DFT results

r2SCAN meta-GGA gives MgCdW2O8 in P2, No. 3 (uniaxial [001] strain of +1.2%) a mean transverse strain of -0.406 %.

r2SCAN+D3(BJ) gives PbSnI6 in R3 (-1.6% uniaxial strain along [11-20]) a mean transverse strain of 0.494 %.

DFT (PBE) gives Ba2ZrNbO6 in P4/mmm, No. 123 (uniaxial [001] strain of -1.5%) a mean transverse strain of 0.362 %.

DFT (PBEsol) gives KTiPCl in R3m, No. 160 (uniaxial [0001] strain of -4.5%) a mean transverse strain of 1.539 %.

DFT (PBEsol) predicts that Mg2Ni3Ga in R-3m, No. 166 (uniaxial [1-100] strain of +1.5%) has a mean transverse strain of -0.349 %.

DFT (PBEsol) predicts that ordered In0.5Al0.5N in P3m1, No. 156 (uniaxial [1-100] strain of +1.5%) has a mean transverse strain of -0.397 %.

r2SCAN meta-GGA predicts that HfTiZr2O8 in I-42m, No. 121 (uniaxial [001] strain of +0.75%) has a mean transverse strain of -0.129 %.

PBE+D3(BJ) gives AlB5N6 in P-62m, No. 189 (uniaxial [1-100] strain of -4.5%) a mean transverse strain of 0.625 %.

DFT (PBE) predicts that Cd5HgZn2Se8 in P3m1, No. 156 (uniaxial [0001] strain of -2%) has a mean transverse strain of 0.633 %.

DFT (PBEsol) predicts that Na2Zn2CSe in P4mm, No. 99 (uniaxial [110] strain of +1.5%) has a mean transverse strain of -0.321 %.

DFT (PBE) predicts that Ti2CN in P-3m1 (+0.75% uniaxial strain along [0001]) has a mean transverse strain of -0.130 %.

DFT (PBE) predicts that hexagonal close-packed Rh (uniaxial [0001] strain of +0.5%) has a mean transverse strain of -0.158 %.

DFT (PBEsol) predicts that HfSiC2 in P3m1, No. 156 (uniaxial [0001] strain of -1%) has a mean transverse strain of 0.341 %.

DFT (PBE) gives HfZrTiN3 in P3m1, No. 156 (uniaxial [0001] strain of -1%) a mean transverse strain of 0.300 %.

DFT (PBEsol) gives ordered Si0.5Ge0.5 in P-6m2, No. 187 (uniaxial [11-20] strain of +1%) a mean transverse strain of -0.186 %.

DFT (PBEsol) predicts that Nb4CN3 in P-3m1, No. 164 (uniaxial [0001] strain of +0.5%) has a mean transverse strain of -0.182 %.

DFT (PBE) predicts that Sn6SiO8 in P63mc, No. 186 (uniaxial [0001] strain of -1%) has a mean transverse strain of 0.236 %.

DFT (PBE) gives Sc3InAlN5 in R3m (-1% uniaxial strain along [1-100]) a mean transverse strain of 0.246 %.

DFT (PBEsol) gives Sr2TiCoO6 in P4/mmm (+4.5% uniaxial strain along [001]) a mean transverse strain of -1.087 %.

r2SCAN meta-GGA predicts that CaCuP in P63/mmc, No. 194 (uniaxial [0001] strain of -1.5%) has a mean transverse strain of 0.245 %.

DFT (PBEsol) gives IrCoAl2 in P4/mmm (-1% uniaxial strain along [110]) a mean transverse strain of 0.249 %.

DFT (PBEsol) gives LaYO3 in P3m1 (+2% uniaxial strain along [0001]) a mean transverse strain of -0.499 %.

DFT (PBEsol) predicts that MoGeSi in I4mm, No. 107 (uniaxial [001] strain of +0.75%) has a mean transverse strain of -0.142 %.

DFT (PBE) predicts that Cr2Fe2C in P4/mmm, No. 123 (uniaxial [001] strain of -2%) (remark: doubtful) has a mean transverse strain of 0.302 %.

DFT (PBEsol) gives Nb3AlC2 in P63/mmc, No. 194 (uniaxial [0001] strain of -0.5%) a mean transverse strain of 0.136 %.

DFT (PBE) predicts that MoNbN2 in P-6m2, No. 187 (uniaxial [0001] strain of -1.6%) has a mean transverse strain of 0.382 %.

rev-vdW-DF2 predicts that Ge3Si5C5Sn3 in P3m1, No. 156 (uniaxial [1-100] strain of +2%) has a mean transverse strain of -0.488 %.

DFT (PBEsol) gives InGaN2 in R3m (+0.5% uniaxial strain along [0001]) a mean transverse strain of -0.120 %.

DFT (PBEsol) predicts that K4PtNiH4 in P4/mmm, No. 123 (uniaxial [110] strain of -2%) has a mean transverse strain of 0.339 %.